Computed values

At the r2SCAN level, a Zn atom (with a share of the trapped electrons; neighbours O at 1.96, 1.97 and 1.97 Å; nearest metal In at 2.73 Å; 2.45 Å from the defect) at interstitial H (charge -1; as a hydroxyl; nearest metals Zn at 2.4 Å, Zn at 2.6 Å, In at 2.8 Å, In at 2.8 Å and In at 2.9 Å) in amorphous-phase InGaZnO4 (remark: such values missed their lab check; a learned potential made the glass; it may ionize in a larger cell; metals trap two of the electrons, and in HSE06 such forms are almost never as stable as charge +1) shows a quadrupole coupling C_Q of ⁶⁷Zn of -13.3 MHz and a field-gradient asymmetry η of 0.64.